[RPBE at r²SCAN's lattice] alpha-quartz silica in P3₂21, Li-C pair (Liᵢ–C_{Si}), charge -1, C1 symmetry, local vibrational mode: the 3rd highest of 3, in a phonon gap (remark: its lab check passed, but had no case like this): harmonic frequency ω = 931 cm⁻¹
[r²SCAN+rVV10] bare silicon (001) surface with a 2×1 reconstruction, band of the rock of SiH2 bonded to Si (mixed with the wag of SiH2 bonded to Si; one mode per cell) at the reacting site after the step Si2H6(g) → Si2H5* + H* (at the two atoms of one dimer (bare Si and bare Ge)), 2.4 nm² surface cell (remark: the product may have lower forms): harmonic frequency ω = 517 cm⁻¹
[r²SCAN+rVV10] β-Si3N4(0001) with 6.0 NH2 and 6.0 NH per nm², band of the N-H stretch of weakly hydrogen-bonded NH bonded to two Si (2 modes per cell) at the reacting site before the step Mo(CO)6 → Mo(CO)5* + CO, 1.5 nm² cell (remark: such values missed their lab check in r2SCAN+rVV10): harmonic band position averaged over modes with intensities as weights = 3394 cm⁻¹, harmonic frequency ω of the deuterated analog (D for H) = 2479 cm⁻¹